Within LDA, Zr2CN (P4/mmm) (+3% equibiaxial strain in (100)) is found to have a V/N of 12.6 Å3/atom.